Calculated properties

formula; space group; case; theory; remark; result
amorphous In-Ga oxide (In:Ga = 1:5); -; "Ga atom (neighbours O at 1.78, 1.83, 1.87 and 1.88 Å; nearest metal Ga at 2.98 Å; 7.32 Å from the defect) at an O vacancy holding one H (charge 0; as H on metal; the missing O was bonded to 3 Ga; nearest metals Ga at 1.9 Å, Ga at 1.9 Å, Ga at 2.5 Å, Ga at 3.3 Å and Ga at 3.5 Å)"; LAK on r2SCAN geometries; "a learned potential made the glass; this form is never the stable one in HSE06"; "net s spin on the atom (in its PAW sphere) 0.003 electrons; net p spin on the atom (in its PAW sphere) 0.004 electrons; net d spin on the atom (in its PAW sphere) 0.001 electrons"
4-atom Nb cluster on TiN(111) capped by 1 ML O occupying the N sites of the following layer; -; non-reacted adsorption configuration; r2SCAN+rVV10; "this method missed its lab check; rests on an intact structure that is metastable against reacting with the surface; an idealized termination; the flat form isn't level"; energy of the heaped or upright form less the flat-lying form -0.80 eV
hydroxylated m-HfO2(-111) surface (OH coverage: 2.3 nm⁻² terminal, 2.3 nm⁻² bridging); -; band of the symmetric C-H stretch of CH2 bonded to C and Ga (one mode per cell) at the reacting site after the step O-H* + GaEt3 → O-GaEt2* + C2H6, 1.3 nm² surface cell; rev-vdW-DF2; "not checked against measurements; the product may have lower forms"; infrared intensity (per cell, field normal to the surface) 0.5 km/mol
C_O near the a-HfO2/a-InGa3Zn2O8 interface; -; 1.9 Å deep in a-InGa3Zn2O8, measured from interface 1; HSE06; "one site in one model; one charge is only metastable; includes a wider rearrangement of the stack; this method missed its lab check"; "transition level above valence band of amorphous InGa3Zn2O8 (+4/+3) 4.13 eV; transition level above valence band of amorphous InGa3Zn2O8 (+2/+1) 5.23 eV; transition level above valence band of amorphous InGa3Zn2O8 (0/-1) 4.42 eV"
RuSi; Pm-3m; under a constant hydrostatic pressure of 8 GPa, in tension along [111], other stresses relaxed, stress and strain counted from the hydrostatic state; r²SCAN; -; "distance between the Ru-Si neighbours that the load stretches most (at 0% tensile strain) 2.500 Å; distance between the Ru-Si neighbours that the load stretches most (at 1% tensile strain) 2.525 Å; distance between the Ru-Si neighbours that the load stretches most (at 2.5% tensile strain) 2.563 Å; distance between the Ru-Si neighbours that the load stretches most (at 5% tensile strain) 2.625 Å; distance between the Ru-Si neighbours that the load stretches most (at 7.5% tensile strain) 2.688 Å"
Ti2CN; I41/amd; Re interstitial, ordered alloy; r²SCAN; not checked against measurements; solution energy (against bulk Re) 10.18 eV
corundum (Al2O3); -; substitutional Y impurity at the Al site paired with a substitutional La impurity at the Al site, charge +2, spin 1, about C1 symmetry, nucleus: O with 4 Al at 1.86 to 1.99 Å, 2.55 Å from the atom with the most spin; HSE06; -; "principal ¹⁷O hyperfine value (smallest in size) 0.59 MHz; principal ¹⁷O hyperfine value (middle in size) 0.71 MHz; principal ¹⁷O hyperfine value (largest in size) -8.79 MHz; core-polarization part of the isotropic ¹⁷O hyperfine coupling 2.51 MHz"
IrO2; P42/mnm; bound I–vacancy pair, with the vacancy on the Ir site,, I adjacent to 6 O; r²SCAN; "not checked against measurements; the small cell strains the interstitial, raising its energy"; "binding energy of interstitial I to the vacancy (positive if they attract, without zero-point energy) 8.53 eV; binding energy of interstitial I to the vacancy (positive if they attract, with zero-point energy) 8.53 eV"
elementary step N2O* → NO* + N* on Cl-covered Ru(0001) with 5.9 preadsorbed Cl atoms per nm²; -; supercell area of 1.02 nm²; harmonic transition-state theory on optB88-vdW//rev-vdW-DF2; the same calculation in rev-vdW-DF2 missed its lab check on clean surfaces' barriers; "log10 of the forward rate constant in s⁻¹ (200 °C) 10.9; log10 of the forward rate constant in s⁻¹ (300 °C) 11.1; log10 of the forward rate constant in s⁻¹ (400 °C) 11.2; log10 of the backward rate constant in s⁻¹ (300 °C, per site at unit coverages) -5.3; log10 of the reaction probability per collision from the gas (300 °C, if the layer doesn't block it) 0.0"
zinc-blende SiGe; F-43m; vacancy of Ge next to interstitial H, an ordered alloy, net spin 0 μB at charge -1 and 1 μB at charge -2; r²SCAN; "the same atoms are lower as another defect; the spin is unsure"; "mass-weighted displacement ΔQ between the charge states (-1/-2) 2.94 amu^½ Å; largest displacement of an atom between the charge states (-1/-2) 0.28 Å"
alpha-quartz SiO2; P3221; Cu interstitial paired with a substitutional Zr impurity at the Si site, charge 0, spin 1/2, about C1 symmetry, nucleus: Zr with 4 O at 1.93 to 2.00 Å and 1 Cu at 2.61 Å, part of the defect, 2.61 Å from the atom with the most spin; DD-PBE0 on HSE06 geometries; "hardly checked against measurements for such a metal; this charge is never the stable one; the isotropic part is numerically unsure by about 3 MHz; the isotropic part lacks core polarization"; isotropic ⁹¹Zr hyperfine coupling a -172 MHz
NbSi2; P6222; bound H–vacancy pair, with the vacancy on the Si site,, H adjacent to 1 Si and 1 Nb; PBEsol on rescaled r2SCAN geometries; not checked against measurements; "binding energy of interstitial H to the vacancy (positive if they attract, without zero-point energy) 0.85 eV; binding energy of interstitial H to the vacancy (positive if they attract, with zero-point energy from r2SCAN) 0.87 eV"